First-principles data

According to HSE06 on r²SCAN geometries, Cd on Ga's site at the Sb core of the 90° Shockley partial in GaSb in F-43m (Burgers vector 1/6⟨112⟩, line along ⟨110⟩, glide plane (111), core structure: glide set, with the double-period reconstruction, one defect per 17.3 Å of line) (remark: not checked against measurements; an electronic state is unsure) has a stable q (core site, EF − EV = Eg/2) of -1 e and a thermodynamically stable defect charge state in bulk, midgap Fermi level of -1 e.

At the HSE06 on r²SCAN geometries level, O_i at the 30° Ga-core Shockley partial in GaAs (gallium arsenide) in #216 (Burgers vector 1/6⟨112⟩, line along ⟨110⟩, glide plane (111), core structure: glide set, with its core atoms paired along the line, one defect per 16.0 Å of line) (remark: not checked against measurements) shows a stable q (core site, EF − EV = Eg/2) of 0.00 e, a thermodynamically stable defect charge state in bulk, midgap Fermi level of 0.00 e and a (0/-2) transition level above the bulk valence band maximum for the defect in bulk material of 1.26 eV.

At the DD-PBE0 on r²SCAN geometries level, borosilicate glass with four B for every 15 Si, containing one interstitial Ca atom (Fermi level at the middle of the band gap) (remark: not checked against measurements; the glass is a bond-switching model) shows a most stable charge state of 2 e.

According to r²SCAN+rVV10 on r²SCAN geometries, Li interstitial in a-HfSiO4 (Fermi level at the middle of the band gap) (remark: not checked against measurements; a learned potential made the glass) has a most stable charge state of 1 e.